Computed values

crystal & symmetry & method & average of the 4 shortest interatomic distances from the Al site [angstrom] \\
\hline
Al6PAs2Sb3 & Cm & r2SCAN & 2.555 \\
RbAlP & C2/m & r2SCAN & 2.564 \\
Al3TeSe2 & C2/m & HSE06+D3 & 2.528 \\
Ca4Ni4Al & C2/m & r2SCAN & 2.433 \\